Computed values

1. θ-TaN(0001), with a full layer of NH in the places of the next N: RPBE ΔSCF on r2SCAN+rVV10 geometries (remark: its lab check passed, but had no case like this; an idealized termination; its calibration, in a metal, may not carry over) bulk Ta 4f7/2 binding energy (interior line, referenced to the Fermi level, calibrated to one measured line) 23.37 eV
2. interstitial hydrogen at the coincidence boundary between RuAl(110) and the Ta-terminated (0001) surface of WC-type TaN, interfacial solute density of one atom per 1.51 nm², 6:10 surface cells in coincidence at 24.7°, TaN side strained by 1.6% and -0.5%: r2SCAN meta-GGA (remark: not checked against measurements; an idealized interface, with no sites tried inside the TaN) ΔE_seg for the preferred segregation site, vs an interstitial site in bulk RuAl (<0 = bound) -0.42 eV
3. low-density a-InGaZnO4 model with ρ = 5.24 g·cm⁻³, O atom (bonded to 3 In and 1 Ga at 1.84 to 2.34 Å), quenched sample no. 8, free of defects: r2SCAN with semicore states (remark: such values missed their lab check; a learned potential made the glass) C_Q (e²qQ/h) of ¹⁷O -2.21 MHz
4. bare W(110), reaction Mo(CO)6 → Mo(CO)5* + CO* at a full inhibitor layer of trimethylamine (bound by NMe3 → C3H8N* + ½ H2; 3.4 per nm²), less one molecule per cell,, 1.48 nm² cell, gas at 10 Pa: transition-state theory on r2SCAN+rVV10 (remark: not checked against measurements; an upper limit; the inhibitors move aside, over an unknown barrier; with estimated vibrations) log10 of the net rate per site in s⁻¹ at 150 °C, ignoring competing reactions 4.2, log10 of the net rate per site in s⁻¹ at 250 °C, ignoring competing reactions 4.2, log10 of the net rate per site in s⁻¹ at 350 °C, ignoring competing reactions 4.1
5. gaseous ZnMe(OEt)⁺, doublet, cation of: ethoxo(methyl)zinc: ωB97X-D3(BJ) vibrational zero-point energy 2.795 eV
6. gas-phase dissociation SiMe3(vinyl)⁺ → SiMe3⁺ + C2H3: ωB97M-V//ωB97X-D3(BJ) (remark: not checked against measurements) ΔE of dissociation at 0 K 1.32 eV
7. one Mg atom replacing one Si atom 0.6 Å under the Si-terminated (111) face of TiSi2 in the C54 structure, a < b < c setting, Mg relaxes off-site: r2SCAN+rVV10 on rescaled rev-vdW-DF2 geometries (remark: the same calculation in rev-vdW-DF2 missed its lab check on pure metals; the clean surface is partly reconstructed) E_sub (Mg replacing Si, solid Mg and Si as references) 0.74 eV, E_seg (vs. equivalent site 4.4 Å deep, negative when this site is preferred) -0.64 eV
8. gas-phase reaction of MoF6 with (CH3)2NNH2 to form Mo(CH3N(CH3)NH)F5 by proton transfer and HF elimination: PBE0-D3(BJ)//ωB97X-D3(BJ) (remark: the same calculation in ωB97M-V missed its lab check on activation energies) H(TS) − H(separated reactants) at 298 K on the singlet (S = 0) surface 24.6 kJ/mol